HSE06+SOC gives Sb₄SiTe₇ (space group P3̄m1, #164) a undoped Seebeck coefficient (300 K) of 43 μV/K and a undoped Seebeck coefficient (900 K) of 62 μV/K.

r²SCAN+SOC predicts that perovskite calcium zirconium sulfide (space group Pnma, #62) has a undoped Seebeck coefficient (b, 900 K) of 98 μV/K.

HSE06+SOC predicts that BiInS₂ (bismuth indium sulfide) (space group C2/c, #15) has a undoped Seebeck coefficient (best conducting, 300 K) of -1 μV/K, a undoped Seebeck coefficient (best conducting, 600 K) of -1 μV/K, a undoped Seebeck coefficient (best conducting, 900 K) of -2 μV/K and a undoped Seebeck coefficient (second, 600 K) of -4 μV/K.

HSE06+SOC gives vacancy-ordered double perovskite rubidium hexabromopalladate (space group Fm3̄m, #225) a undoped Seebeck coefficient (600 K) of -582 μV/K and a undoped Seebeck coefficient (900 K) of -412 μV/K.